Computed values

| compound | symmetry | system | functional | remark | result |
|---|---|---|---|---|---|
| MnOs3Al2 | Cmmm | at p = 8 GPa | TASK | - | electronic density of states near the Fermi level (within about 0.2 eV) 0.485 states/eV per atom; spin polarisation in the vicinity of the Fermi level 11.62 %; largest on-site spin moment 3.268 μ_B |
| Zn7HgSe7Te | P3m1 | +2% uniaxial strain along [0001] | PET-OMat-S (machine-learned potential) | - | mean atomic volume 25 Å3/atom |
| Y4ScSb5 | I4/m | - | PBEsol | - | electronic density of states near the Fermi level (within about 0.2 eV) 0.163 states/eV per atom |
| LiNbS3 | Amm2 | - | PBEsol | - | computed lowest direct band-gap energy E_dir 0.924 eV |
| LuMn6Se8 | Fm-3m | - | r2SCAN | not the ground state | mean atomic volume 31 Å3/atom |
| ZnPbO3 | R-3 | - | HSE06 | - | computed bandgap energy 1.6 eV |
| BeZn5S4Te2 | P3m1 | - | PET-MAD-S 1.6 (machine-learned potential) | - | Hill-averaged shear modulus G_H 32.37 GPa; Hill Young's modulus E_H 83.29 GPa; elastic constant C11 109.5 GPa; elastic constant C12 45.14 GPa; elastic constant C13 35.74 GPa; elastic constant C33 133.8 GPa |
| Sc5RuAu4 | P4/mmm | - | PET-OMat-S (machine-learned potential) | - | mean atomic volume 19 Å3/atom |
| AuAlSnSe4 | C2 | C2 order | HSE06 | - | computed bandgap energy 0.9 eV |
| Li2AlH5 | P4/mmm | - | HSE06 | - | computed bandgap energy 2.4 eV |
| MoW2Se3Te3 | P3m1 | at 1 GPa | HSE06 | - | electronic density of states near the Fermi level (within about 0.2 eV) 0.221 states/eV per atom |
| Na2Sc2As2O | I4/mmm | [001] axis strained uniaxially by +2.4% | SevenNet-l3i5 (machine-learned potential) | - | mean atomic volume 20 Å3/atom |